Computed values

[LDA] Cr2P2O7 in C2/m (remark: not the ground state): magnetization M = 0.73 Bohr magnetons per atom
[SCAN] rhombohedral MgBa4Te5 in #166: calculated lowest direct band-gap energy E_dir = 2.312 eV
[LDA] tetragonal CaKRbH4 in #107 (remark: without LO-TO splitting): highest-frequency Γ mode without LO–TO splitting = 1279 cm-1
[HSE06] tetragonal CaNaRbH4 in #107: calculated bandgap = 4.05 eV
[HSE06] tetragonal BSi2As in #122, (001) in-plane biaxial strain of +1.5%, no out-of-plane cell relaxation: average distance from each atom to its closest neighbor = 2.133 Å, minimum first-shell distance around As = 2.407 Å, maximum first-shell As–neighbour separation r_max = 2.407 Å
[evGW@r2SCAN] monoclinic AgLa2NaTe4 in #10: calculated bandgap = 2.10 eV
[LDA] trigonal Al2Cu3Ag in #156: N(E) within ~0.2 eV of EF = 0.308 states/eV per atom
[r2SCAN+D4] rhombohedral ordered AlAs0.5Sb0.5 in #160: calculated bandgap = 0.89 eV
[rVV10] Sn3S2SeTe3 in R3: calculated bandgap = 0.00 eV
[PBE0-1/3] trigonal HfW2O8 (hafnium tungstate) in #164: calculated bandgap = 6.84 eV
[PET-OMAD-S (machine-learned potential)] monoclinic Mg2Sr3BaAs4 in #8: mean atomic volume = 29.1 Å³/atom
[EV93] B2PAs in I-42d: calculated bandgap = 1.39 eV
[PBEsol] orthorhombic TiAgCuFr2S4 in #21: calculated lowest direct band-gap energy E_dir = 1.959 eV
[r2SCANh] MgPbP2 in I-42d, on the lattice of MgGeP2: calculated bandgap = 1.46 eV
[TASK] monoclinic AlGa3N3As in #8 (remark: doubtful: the gap is so narrow that the bands may be crossed or inverted): calculated lowest direct band-gap energy E_dir = 0.165 eV
[r2SCANh] orthorhombic Hf2PbSrO6 in #44, uniaxially strained by +2% along [001], zero transverse strain: calculated bandgap = 4.70 eV